Calculated properties

ωB97M(2) with measured sublimation enthalpies predicts that the reaction Ru(cymene)(chd)(g) → Ru(s) + cymene(g) + C6H6(g) + H2(g) (chd: 1,3-cyclohexadiene, cymene: p-cymene) (remark: the same calculation in ωB97M-V missed its lab check) has a heat of reaction at 298 K (ΔH) of -0.30 eV.
ωB97M(2) with measured sublimation enthalpies and rev-vdW-DF2's formation energy of the solid gives the reaction TiCl4(g) + 2 Si3H8(g) → TiSi2(s) + 2 SiCl2(g) + 4 H2(g) + 2 SiH4(g) (remark: the same calculation in ωB97M-V missed its lab check) a heat of reaction at 298 K (ΔH) of 1.29 eV.
CCSD(T) with measured sublimation enthalpies gives the reaction Rh(acac)(cod)(g) + 67/4 O2(g) → Rh(s) + 13 CO2(g) + 19/2 H2O(g) (acac: acetylacetonate, cod: 1,5-cyclooctadiene) a heat of reaction at 298 K (ΔH) of -73.64 eV.
ωB97M(2) with measured sublimation enthalpies predicts that the reaction Cu(hfac)(vtms)(g) + 3/2 (CH3)3CNH2(g) → Cu(s) + 1/2 Hhfac(g) + vtms(g) + 3/2 CH3C(CH2)CH3(g) + 3/2 HCN(g) + CO(g) + 3 HF(g) (Hhfac: hexafluoroacetylacetone (enol), hfac: hexafluoroacetylacetonate, vtms: vinyltrimethylsilane, SiC5H12) (remark: the same calculation in ωB97M-V missed its lab check) has a heat of reaction at 298 K (ΔH) of 2.93 eV.
CCSD(T) with measured sublimation enthalpies gives the reaction WBr5(g) → W(s) + 5/2 Br2(g) a heat of reaction at 298 K (ΔH) of 3.06 eV.
ωB97M(2) with measured sublimation enthalpies gives the reaction Ni(CH2CHCH2)Cp(g) + 3 CH3CH(CH3)OH(g) → Ni(s) + 3 CH3C(CH3)O(g) + 8/3 CH3CHCH2(g) (remark: the same calculation in ωB97M-V missed its lab check) a heat of reaction at 298 K (ΔH) of 1.15 eV.
ωB97M-V with measured sublimation enthalpies gives the reaction Co(Me-amd)2(g) → Co(s) + 2 C2H4(g) + 4 HCN(g) + 3 H2(g) (Me-amd: N,N'-dimethylacetamidinate) (remark: this method missed its lab check) a heat of reaction at 298 K (ΔH) of 5.44 eV.
ωB97M(2) with measured sublimation enthalpies and rev-vdW-DF2's formation energy of the solid gives the reaction Ti(N(CH3)2)3Cp(g) + SiH4(g) → TiSi(s) + 3 CH3NCH2(g) + 5/2 C2H4(g) + H2(g) (remark: the same calculation in ωB97M-V missed its lab check) a heat of reaction at 298 K (ΔH) of 3.64 eV.
ωB97M(2) with measured sublimation enthalpies and rev-vdW-DF2's formation energy of the solid predicts that the reaction Ni(EtCp)2(g) + SiH3N(CH3)2(g) → NiSi(s) + 2 cyclo[C(CHCH3)CHCHCHCH](g) + CH3NCH2(g) + 3 H2(g) (remark: the same calculation in ωB97M-V missed its lab check) has a heat of reaction at 298 K (ΔH) of 2.70 eV.